- gas-phase reaction Ni(dmamp)2 + H2O → Ni(OH)(dmamp) + Hdmamp, dmamp: 1-dimethylamino-2-methyl-2-propoxo: PBE0-D3(BJ) (remark: not checked against measurements; a ground state's spin is unsure) ΔH_rxn at 298 K 75.7 kJ/mol, reaction entropy change at 298 K, 1 bar 94 J/(mol K)
- gaseous TiCl(OH), name: chloro(hydroxo)titanium: ωB97M-V//ωB97X-D3(BJ) spin degeneracy of the electronic ground state 3
- the Σ5 (110)/(7-10)[001] asymmetric tilt grain boundary in fcc Al: LAK + Landauer transport (remark: the same calculation in r2SCAN missed its lab check) specific resistance 0.459 fΩ m², mean electron reflection probability for incidence from the (110) grain 36.7 %, mean electron reflection probability for incidence from the (7-10) grain 41.0 %, G/A (Landauer) 0.8465 ×10¹⁵ S/m²
- non-crystalline SiO2, reaction Si-O + H2S → Si-SH + H-O of one molecule with one Si-O bond, at one 1.62 Å bond picked as typical, with the attacked Si bonded to 4 O, and the leaving O to 2 Si at an angle of 142° to the bond: transition-state theory on r²SCAN+rVV10 (remark: not checked against measurements; a learned potential made the glass; may be several orders of magnitude too high; no tunnelling or back reaction) decadic logarithm of the rate coefficient in s⁻¹ for a molecule in the site neighbouring the bond at 25 °C -27.3, log10(r/s⁻¹) for the per-bond rate r at 25 °C and an equilibrium gas pressure of 1 bar -29.8
- B2 AuLu, r2SCAN structure: DFT-PBEsol ballistic conductance per unit area across the (001) plane 0.591 ×10¹⁵ S/m², ballistic conductance per unit area across the (110) plane 0.661 ×10¹⁵ S/m², ballistic conductance per unit area across the (111) plane 0.692 ×10¹⁵ S/m²
- polar orthorhombic (Pca21) ZrO2 with Ba on 3.12% of the cation sites and compensating vacancies on 1.56% of the O sites, (001) film at 0% biaxial strain, one quasi-random Zr31BaO63 cell: r²SCAN+rVV10 effective coordination number of barium 7.0, mean bond distance of Ba to its bonded neighbours 2.600 Å, effective coordination number of zirconium 6.6, mean bond distance of Zr to its bonded neighbours 2.144 Å, effective coordination number of oxygen 3.3, mean bond distance of O to its bonded neighbours 2.143 Å
- the gas-phase dissociative ionization e⁻ + CrOCl → CrO + Cl⁺ + 2 e⁻: CCSD(T)//ωB97X-D3(BJ) (remark: not checked against measurements; some of this molecule's thresholds have a large triples correction) thermochemical threshold at 0 K 17.40 eV
- gaseous InMe2Br⁺, doublet, cation of: bromodimethylindium: ωB97X-D3(BJ) shortest center-to-ligand In-C distance 2.101 Å, max. central atom-ligand distance d(In-C) 2.523 Å, R_In–Br 2.367 Å, minimum bond angle θ(Br–In–C) 97 deg, maximum Br–In–C valence angle 160 deg, C–In–C interatomic angle 103 deg
- unsaturated bond on a C atom bonded to three Si atoms, close to the interface of Al2O3 on 4H-SiC(0001), 1.0 Å into the 4H-SiC from interface 2, the C face, (000-1), of 4H-SiC against Al2O3, total charge 0, reaction: C-H → bare C + H in a nearby bond: DFT-HSE06 (remark: one path at one site in one model; the bonds that change differ from those named; this method missed its lab check) Ea,fwd 3.06 eV
- polar orthorhombic (Pca21) HfO2 with Sc on 3.12% of the cation sites and F on 1.56% of the anion sites, stress-free, one quasi-random Hf31ScO63F cell, single domain, axis 1 the long one and 3 along the polarization as counted from fluorite: DFT-PBEsol (remark: not checked against measurements) piezoelectric constant e33 -1.28 C/m², piezoelectric constant e31 -1.52 C/m², piezoelectric constant e32 -1.39 C/m², piezoelectric constant e15 -0.24 C/m², piezoelectric constant e24 0.65 C/m²
- gaseous Cr(acac)2, name: bis(acetylacetonato)chromium: PBE0-D3(BJ)//ωB97X-D3(BJ) (remark: not checked against measurements) vertical ionisation energy (VIE) 7.20 eV, ionization energy (adiabatic) 6.43 eV, adiabatic electron affinity (AEA) 0.25 eV, VDE (anion) 0.52 eV
- gas-phase dissociative ionization e⁻ + tBuCOOH → tBu⁺ + HOCO + 2 e⁻, parent molecule: pivalic acid: CCSD(T)//ωB97X-D3(BJ) thermochemical threshold at 0 K 10.71 eV
- α-gallium nitride, vacancy–Fe complex (V_N–Fe_Ga), charge +1, spin 5/2, about Cs symmetry, nucleus: Ga with 4 N at 1.94 to 1.95 Å, 3.2 Å from the atom with the most spin: DFT-HSE06 (remark: the isotropic part lacks core polarization) ⁶⁹Ga isotropic hyperfine coupling 12.5 MHz, dipolar hyperfine coupling T(⁶⁹Ga) (A∥ = A_iso + 2T) 1.26 MHz
- zinc-blende InP (space group F-43m), Ti migration by the vacancy mechanism, path: the lowest for long-range travel, on In's site, paired with a vacancy of In, charge -2: DFT-HSE06 (remark: the same calculation in r2SCAN missed its lab check) volume of migration, defined as +∂Em/∂p 0.4 Å³, strain derivative of the migration barrier for biaxial strain in the (001) plane (tensile positive), minimum over orientations -46 meV/%, highest slope of migration energy vs. tensile biaxial strain in the (001) plane among hop orientations 71 meV/%, lower limit over orientations of the slope of hopping barrier versus tensile strain, uniaxial loading along [110] -29 meV/%, maximum strain derivative of the migration barrier over orientations, uniaxial stress along [110] (tensile strain positive) 48 meV/%
- amorphous In-Ga-Zn oxide (In:Ga:Zn = 1:1:2), O atom (bonded to 2 Ga and 1 Zn; 2.69 Å from the defect) at interstitial H (charge -1; as a hydroxyl; nearest metals Ga at 2.4 Å, In at 2.6 Å, Zn at 2.9 Å, Ga at 3.1 Å and Ga at 3.3 Å): HSE06 on r²SCAN geometries (remark: such values missed their lab check; a learned potential made the glass; metals trap two of the electrons, and in HSE06 such forms are almost never as stable as charge +1; includes a lasting rearrangement of the glass) ¹⁷O quadrupole coupling constant (C_Q) -5.00 MHz
- perovskite BaTiO3 with 3 Hf for Ti in 8 formula units, one quasi-random cell, stress-free, space group Cm, pseudocubic axes a ≤ b ≤ c: r²SCAN+rVV10 (remark: not checked against measurements) cell length a 4.040 Å, b 4.089 Å, length of lattice vector c 4.089 Å, V per formula unit 67.54 Å³, mean angle subtended at a shared anion by adjacent octahedral cations 174.3 deg, maximum deviation of the cell angles from 90° 0.2 deg
- amorphous Ga2O3 (a-Ga2O3), Ga atom (bonded to 5 O; 3.34 Å from the defect) at an O vacancy (charge 0; the missing O was bonded to 3 Ga; nearest metals Ga at 1.3 Å, Ga at 1.7 Å, Ga at 2.4 Å, Ga at 3.3 Å and Ga at 3.7 Å): DFT-r2SCAN (remark: not checked against measurements; a learned potential made the glass; with the core hole its sign may differ) Ga 1s BE shift (initial state only) vs. mean Ga BE of the defect-free film -0.19 eV, initial-state Ga 1s core-level shift (CLS) from the same atom's binding energy in the pristine structure 0.01 eV
- wurtzite aluminum nitride, Na dopant on an Al site, charge -2, no free-carrier scattering, 1e20 defects/cm³, averaged over directions: PBEsol (partly with r²SCAN force constants) + T-matrix and Boltzmann transport (remark: the same calculation in r2SCAN missed its lab check on dopants that give free carriers; the defect's scattering is probably a little low) drop in κ_lat at room temperature 49 %, additional thermal resistivity at room temperature 3.1 m K/kW
- perovskite CaTiO3 with 2 Ca replaced by Y and 2 Ti by Al in a supercell of 8 formula units, one quasi-random cell, stress-free, space group P1, pseudocubic axes a ≤ b ≤ c: PBEsol on r²SCAN+rVV10 geometries (remark: not checked against measurements) average a-axis dynamical effective charge of titanium 6.26 e, avg. Ti Born effective charge (BEC, bb component) 6.15 e, mean Ti Born charge Z* parallel to the c axis 6.58 e, average a-axis dynamical effective charge of aluminum 3.83 e, avg. Al Born effective charge (BEC, bb component) 3.85 e, mean Al Born charge Z* parallel to the c axis 2.96 e
- methylated silica glass (SiCOH) with three Si atoms per methyl group (simulation cell Si30C10O55H30), one HF molecule: transition-state theory on PBE0-D3(BJ) on r²SCAN+rVV10 geometries (remark: not checked against measurements; the glass is a bond-switching model; may hold only below about 10^3 Pa; uncertain by an order of magnitude or more; a real film may be far more permeable; in some cells a lower path may be missing, or the gas only turns or shifts at the saddle) log10 permeability in mol/(m s Pa) at 25 °C (dilute-gas limit, median of 5 cells) -12.4
- near-interface oxygen vacancy in a-Al2O3/a-InGa3Zn2O8, 0.4 Å into the amorphous Al2O3 from interface 2, total charge +1, reaction: H in the O vacancy → the vacancy + H on a nearby anion: HISS + transition-state theory with a kT/h prefactor (remark: one path at one site in one model; not checked against measurements) order of magnitude, log10(k/s⁻¹), of the forward rate with zero-point vibrational energy correction at 125 °C -9.8, order of magnitude, log10(k/s⁻¹), of the forward rate with zero-point vibrational energy correction at 400 °C -0.3
- Ti + Cs system (two neutral atoms in free space), lowest electronic state found, relative to the separate atoms: scalar-relativistic PBE0 (remark: not checked against measurements) energy relative to the separated atoms at R = 0.7 Å 644.1 eV, energy relative to the separated atoms at R = 0.8 Å 410.4 eV, energy relative to the separated atoms at R = 0.9 Å 273.5 eV, energy relative to the separated atoms at R = 1 Å 183.9 eV, energy relative to the separated atoms at R = 1.1 Å 122.6 eV, energy relative to the separated atoms at R = 1.2 Å 83.19 eV
- Ge-doped polar orthorhombic Hf0.5Zr0.5O2 (Pca2₁) with Ge on 6.25% of cation sites, (111) film at -2% biaxial strain, one quasi-random Hf15Zr15Ge2O64 cell: r²SCAN+rVV10 mean Born effective charge on Ge atoms 4.43 e, mean Born effective charge on Hf atoms 5.23 e, mean Born effective charge on Zr atoms 5.32 e, mean Born effective charge on O atoms -2.61 e
- the gas-phase dissociative ionization e⁻ + CrOCl3 → CrCl3⁺ + O + 2 e⁻: PBE0-D3(BJ)//ωB97X-D3(BJ) (remark: not checked against measurements) thermochemical threshold at 0 K 13.89 eV